{"compound": "InAl2PAs2", "space_group": "I-4m2", "system": "uniaxial strain ε = -1% along [110]", "method": "TM", "theoretical smallest direct gap [eV]": 1.409}
{"compound": "CuAg4Sn", "space_group": "C2/m", "method": "BEEF-vdW", "energy of formation [eV per atom]": 0.05}
{"compound": "MgYAg2", "space_group": "Fm-3m", "method": "LAK", "theoretical band gap [eV]": 0.00}
{"compound": "YTiC", "space_group": "P4/nmm", "method": "TM", "energy of formation [eV per atom]": -0.28}